First-principles data

We ran scalar-relativistic PBE0 on a pair of neutral Cu and Ga atoms in vacuum (lowest electronic state found, classical scattering, repulsive part of the potential, vs. center-of-mass energy) (remark: not checked against measurements) and found that its momentum-transfer cross section (at 100 eV) is 3.58 Å², its momentum-transfer cross section (at 300 eV) is 2.27 Å², its momentum-transfer cross section (at 1000 eV) is 1.22 Å² and its momentum-transfer cross section (at 3000 eV) is 0.615 Å². When substitutional gallium on the niobium site (Ga_Nb) in B-diniobium pentoxide is calculated with HSE06 (remark: a charge may not be stable), the emission width at 300 K (electron capture at charge -1) is 0.81 eV. When e + CF3OO → O2 + CF3+ + 2e (dissociative ionization, gas phase) (parent molecule: trifluoromethylperoxyl radical) is calculated with ωB97M-V//ωB97X-D3(BJ) (remark: not checked against measurements), the thermochemical threshold energy at 0 K is 10.64 eV. We ran HSE06-D3(BJ)//r2SCAN+rVV10 on the reaction RuCp2 → Ru(C5H5)* + C5H5* (RuCp2 = bis(cyclopentadienyl)ruthenium) on a-HfO2 (6.7 OH/nm²) (1.19 nm² periodic slab model) (remark: not checked against measurements; one patch of a glass that a learned potential made) and found that its reaction energy (from the separated reactants to the adsorbed products) is 0.77 eV.